Computed values

Within GGA-PBE, C14 Mg2Tb is found to have a density of 4.40 g/cc, an E_hull (compound itself excluded from the hull) of 10 meV/atom and a Fermi-level density of states of 1.19 per eV per atom. monoclinic Na2H5B (Pc, No. 7) was studied in r2SCAN meta-GGA, where its E_hull (compound itself excluded from the hull) equals 34 meV/atom. hexagonal SrB2C6 (P6/mmm, No. 191) was studied in r2SCAN meta-GGA, where its V/N equals 12.5 Å^3/atom. Within r2SCAN meta-GGA, cubic Tc2LaKO6 (Fm-3m, No. 225) is found to have a largest atom-resolved magnetic moment of 1.42 μ_B, a magnetization of 0.00 T and a FM stabilisation energy against the most favourable competing order of -433 meV per magnetic atom.